Cu₂VO₅ (space group Pnnm) by r2SCAN -> me* along a 1.9 m_0, conduction-band effective mass along b 8.3 m_0, electron mass parallel to the c-axis 8.5 m_0
KPuSe₂ (space group R3̄m) by r2SCAN+rVV10 -> ab-plane effective electron mass 7.2 m_0
Mn₂O₃Br (space group Pnma) by r2SCAN+U -> electron mass parallel to the c-axis 1.6 m_0, me* along a 1.6 m_0, conduction-band effective mass along b 4.6 m_0
C₁₁H₁₈F₃NO₃ (space group P2₁/m) by r2SCAN+rVV10 -> conduction-band effective mass along b 33 m_0, electron mass 4° off the a-axis 34 m_0
La2AgPtO6 (space group C2/m) by r2SCAN -> electron mass 8° off the c-axis 6.7 m_0, conduction-band effective mass along b 7.8 m_0, electron effective mass at 8° from the normal to the bc plane 16 m_0
Si₂Te₃S (space group Cm) by r2SCAN+rVV10 -> electron mass 2° off the a-axis 0.37 m_0, electron mass 2° off the ab-plane normal 0.57 m_0, conduction-band effective mass along b 0.84 m_0
C₁₃H₉CoNO₅ (space group Imma) by r2SCAN+rVV10 -> me* along a 19 m_0
Rb₂SrNpTe₄ (space group P2/m) by r2SCAN+rVV10 -> conduction-band effective mass along b 2.1 m_0, me* along a 17 m_0
xanthiosite (Ni₃(AsO₄)₂) (space group P2₁/c) by r2SCAN+U -> electron mass 16° off the ab-plane normal 0.42 m_0, electron effective mass perpendicular to that direction 0.40 m_0
Na₂TiVO₅ (space group Cmc2₁) by r2SCAN+U -> me* along a 4.2 m_0, conduction-band effective mass along b 5.3 m_0
CoBO₃ (space group P1̄) by r2SCAN+U -> me* at 2° from [11̄1̄] 21 m_0, me* at 9° from [011̄] 44 m_0
KLiFeBr₅ (space group C2/c) by r2SCAN+U+rVV10 -> electron mass 17° off the ab-plane normal 20 m_0
TlU₂O₆ (space group Imma) by r2SCAN+U -> conduction-band effective mass along b 10 m_0, me* along a 36 m_0
Y4GeO8 (space group Pnma) by r2SCAN -> electron mass parallel to the c-axis 0.47 m_0, conduction-band effective mass along b 0.57 m_0, me* along a 0.64 m_0
CaVO₃ (space group P1̄) by r2SCAN+U -> conduction-band effective mass 19° off the ac-plane normal 3.4 m_0, me* at 12° from [101] 6.0 m_0, me* at 20° from [101̄] 12 m_0
KMnRhCl₆ (space group P312) by r2SCAN+U+rVV10 -> ab-plane effective electron mass 7.9 m_0, electron mass parallel to the c-axis 4.6 m_0